Crystal; Space group; Functional; Remark; Result
Si(110) [Fd-3m] covered by Ca3GeO(121) [Imma], fit 2; -; r2SCAN+rVV10; -; "work of interfacial separation 1.63 J/m²; closest atomic contact across the interface 2.56 Å; interface dipole -2.84 eV"
SrO(100) [Fm-3m]/CaWO4(001) [I4_1/a] heterojunction; -; r2SCAN+rVV10 with HSE06 band edges; -; "valence band offset of SrO with respect to CaWO4 3.25 eV; conduction band offset of SrO with respect to CaWO4 2.45 eV"
Yb/GaP(110) contact; -; r2SCAN with HSE06 band edges; "this method failed a lab check: a barrier's change between two contacts on one III–V crystal; this method failed a lab check: a barrier's change between two nitrides or other such compounds on Si or Ge"; "n-SBH 1.07 eV; p-SBH 1.17 eV"
Pm-3m TmIn3(100) on Fm-3m GeTe(100); -; r2SCAN+rVV10; -; "closest atomic contact across the interface 2.82 Å; interface dipole -0.520 eV"
CdSe(100) [F-43m]/ZnSe2(100) [Pa-3] heterojunction; -; r2SCAN+rVV10 with HSE06 band edges; -; "valence band offset of CdSe with respect to ZnSe2 -0.493 eV; conduction band offset of CdSe with respect to ZnSe2 -0.756 eV"
Ir(110) [Fm-3m]/Mg2Si(110) [Fm-3m] interface, fit 2; -; r2SCAN+rVV10 with HSE06 band edges; this method failed a lab check: a barrier's change between two metals on one substrate; "n-SBH 0.327 eV; p-SBH 0.210 eV"
rhombohedral TaHfC2; R-3m; r2SCAN; -; bulk modulus 294 GPa
Im-3m Ta(110) on R32 Ni3S2(01-12); -; r2SCAN+rVV10; -; "work of interfacial separation 3.83 J/m²; closest atomic contact across the interface 2.45 Å; work function of Ta minus that of Ni3S2 -0.0966 eV"